DFT results

optB88-vdW predicts that Ti4C in I41/amd has a DOS within ~0.2 eV of EF of 1.165 states/eV per atom.
DFT (r2SCAN) gives NbW3Ti2C3 in P3m1 (in the NbW3Mo2C3 lattice) a DOS within ~0.2 eV of EF of 0.386 states/eV per atom.
HISS gives SrPtGe3 in I4mm a DOS within ~0.2 eV of EF of 0.270 states/eV per atom.
DFT (r2SCAN) predicts that SnCd3SSe3 in R3m has a DOS within ~0.2 eV of EF of 0.101 states/eV per atom.
HISS gives Ti2ZrAl6 in P6/mmm a DOS within ~0.2 eV of EF of 0.478 states/eV per atom.
rev-vdW-DF2 gives CoNi2Mn in R-3m a DOS within ~0.2 eV of EF of 1.653 states/eV per atom, an average Fermi velocity of 2.034 10⁵ m/s, a spin polarisation near the Fermi level of -17.94 % and a largest single-site spin moment (m_max) of 2.166 μ_B.
r2SCAN+rVV10 gives Ta2CrTiMn2 in C2/m (remark: doubtful) a DOS within ~0.2 eV of EF of 0.632 states/eV per atom, a spin polarisation near the Fermi level of 36.63 % and a largest single-site spin moment (m_max) of 2.325 μ_B.
rVV10 gives GaAlNP in R3m a DOS within ~0.2 eV of EF of 0.073 states/eV per atom.
r2SCAN+SOC gives SrMgZn2Ga2 in P-3m1 a DOS within ~0.2 eV of EF of 0.340 states/eV per atom.
DFT (PBEsol) predicts that SrMoF6 in C2/m (biaxially strained by +0.75% in the (100) plane) has a DOS within ~0.2 eV of EF of 0.872 states/eV per atom, a spin polarisation near the Fermi level of 100 %, a largest single-site spin moment (m_max) of 1.643 μ_B, a strain energy of 0.267 meV atom⁻¹ and a mean in-plane stress σ∥ (positive = tensile) of 0.772 GPa.
hybrid DFT (HSE06) gives Ni2AuGa in P4/mmm a DOS within ~0.2 eV of EF of 0.175 states/eV per atom, an average Fermi velocity of 4.615 10⁵ m/s, an isotropic shear modulus μ (Hill approximation) of 75.42 GPa, an aggregate Young's modulus Y (VRH) of 198.2 GPa, a C11 of 259.0 GPa and a C12 of 118.2 GPa.
DFT (r2SCAN) gives ZrRuIrSi2 in I-4m2 (in the ZrRuCoSi2 lattice) a DOS within ~0.2 eV of EF of 0.402 states/eV per atom, a polarization-averaged intraband plasma energy of 5.218 eV, an in-plane Drude plasma frequency of 4.504 eV, a c-axis Drude plasma frequency of 6.413 eV, a product of resistivity and electron mean free path, averaged over directions of 12.19 10⁻¹⁶ Ω m² and an in-plane ρλ product of 15.41 10⁻¹⁶ Ω m².